trigonal B8CdHgNbTlZr4 [P31m, #157]; DFT (r2SCAN); density: 8.15 g/cm³; energy above competing phases: 63 meV/atom; cohesive energy: 5.91 eV/atom; states at Fermi level: 0.19 per eV per atom
tetragonal B2CrMo [I41md, #109]; DFT (LDA); shear modulus: 225 GPa; Young's modulus: 553 GPa